{"compound": "a shorted capacitor of polar (Pca21) Hf0.5Zr0.5O2 (001) between N-ended TaN(111) electrodes", "system": "8 cation planes thick, ordered alloy, rock-salt TaN strained to fit the film, abrupt single-domain model, polarization counted from cubic fluorite, polarity named as it started, at the interface that the polarization points toward", "method": "r2SCAN+rVV10", "remark": "not checked against measurements; the film didn't stay uniform, so its phase and any polarization are only the starting ones; an electrode reconstructed; the film reconstructed here", "areal density of contacts from the film's Zr to the electrode's N [per nm²]": 8.8, "shortest length of contacts from the film's Zr to the electrode's N [Å]": 2.11, "mean length of contacts from the film's Zr to the electrode's N [Å]": 2.48, "areal density of contacts from the film's O to the electrode's Ta [per nm²]": 2.5, "shortest length of contacts from the film's O to the electrode's Ta [Å]": 2.11, "mean length of contacts from the film's O to the electrode's Ta [Å]": 2.11}